tetragonal zirconium dioxide, at a pressure of 20 GPa by r²SCAN => C33 490.8 GPa, C44 74.66 GPa, VRH Poisson's ratio 0.318, polycrystalline P-wave velocity 8.274 km s⁻¹, polycrystalline transverse sound velocity 4.279 km s⁻¹, Debye temperature from elastic wave velocities 653.9 K; vs lab value: ZrO2 (phase not stated) at ambient pressure: longitudinal speed of sound = 7020 m/s, or 7.02 km/s (ceramic, sample density 5.70 g/cm3), transverse speed of sound = 3.66 km/s (ceramic, sample density 5.70 g/cm3); ZrO2 (tetragonal, P42/nmc) at ambient pressure: Poisson's ratio = 0.31 (TZP ceramic)